YSc2PtAu2In3 (space group Amm2)
functional: r2SCAN
E_form: -0.9 eV per atom

CuCo(SO4)2 (space group P2_1/c)
functional: r²SCAN+U
E_form: -1.4 eV per atom

C11H6ClMnO4S (space group P-1)
functional: r²SCAN+rVV10
E_form: -0.3 eV per atom

PdPt2Ge4 (space group C2/m)
functional: r2SCAN
E_form: -0.4 eV per atom